Computed values

[r2SCAN] V2NiRh (I4/mmm): reflectance (450 nm) = 61 %, reflectance (550 nm) = 66 %, reflectance (633 nm) = 67 %, reflectance (650 nm) = 67 %
[r2SCAN] Ta2MoPd (P4/mmm): plasma frequency = 5.38 eV, rms Fermi velocity = 4.83 ×10⁵ m/s, resistivity times mean free path = 8.67 ×10⁻¹⁶ Ω m², lowest plasma frequency = 5.08 eV, highest plasma frequency = 5.93 eV, resistivity times mean free path along best axis = 7.71 ×10⁻¹⁶ Ω m²
[r²SCAN+rVV10] orthorhombic BaI2 (Pnma): formation energy = -2.10 eV per atom; vs expt.: formation enthalpy -144 kcal/mol (PbCl2 type, 298 K)
[r²SCAN+rVV10] C3H2AgN3O2 (P21/c): theoretical band gap = 1.52 eV
[r2SCAN] YScNiIr (F-43m): wavelength (dip in reflectance) = 480 nm, reflectance (dip in reflectance) = 34 %
[r2SCAN] LaPdIrO6 (P-31c): Neel temperature = 48 K, mean field temperature = 62 K, Curie Weiss temperature = 28 K, magnon bandwidth = 22 meV, fastest magnon speed = 5.5 km/s, slowest magnon speed = 3.4 km/s
[r²SCAN+rVV10] C22H36CuN6O12 (P-1): formation energy = -0.46 eV per atom
[r²SCAN+U] CoCrO4 (cobalt(II) chromate) (I41md): unscreened plasma energy of free electrons = 1.58 eV, lowest plasmon = 10.26 eV, sunlight absorbed by an opaque piece = 67 %, daylight through a 10 nm film = 71 %, width of hyperbolic range = 0.00 eV, mean interband ε2 from 800 to 2500 nm = 15